Calculated properties

* TlNaCsSb in No. 160: HSE06 directionally averaged hole effective mass (harmonic mean) 0.440 mₑ